DFT results

Q: What does r2SCAN+rVV10 give for pyrite-type iridium(IV) selenide?
A: The energy of formation is -0.3 eV/atom.

Task: estimate the r2SCAN result for AlCuO4Sc (P2/c).
Answer: energy of formation -2.7 eV/atom

Task: estimate the r2SCAN+rVV10 result for O7SScTa (C2/c).
Answer: energy of formation -2.7 eV/atom

Task: estimate the r2SCAN result for ω-Zr (P6/mmm) (no spin).
Answer: energy of formation 0.0 eV/atom

Q: What does r2SCAN+rVV10 give for BiOS (P-1)?
A: The energy of formation is -1.0 eV/atom.

Task: estimate the r2SCAN+rVV10 result for tellurium(IV) fluoride (P4_1).
Answer: energy of formation -2.2 eV/atom
In experiments on TeF4 (P212121), the formation enthalpy is -1032.2 kJ/mol (298 K).

Task: estimate the r2SCAN+D4 result for MoS8W (Pc).
Answer: energy of formation -0.6 eV/atom

Q: What does r2SCAN give for Ge3Nb7 (P6_3/mmc)?
A: The energy of formation is -0.2 eV/atom.

Task: estimate the r2SCAN result for Ca2CuIn (Amm2).
Answer: energy of formation -0.3 eV/atom

Task: estimate the r2SCAN+U result for NaNiCoVO6 (C2).
Answer: energy of formation -1.6 eV/atom

Q: What does r2SCAN give for Pd5Ag2Si3 (P21/m) (no spin)?
A: The energy of formation is -0.5 eV/atom.

Q: What does r2SCAN give for Bi2Se5Te (P-1)?
A: The energy of formation is -0.3 eV/atom.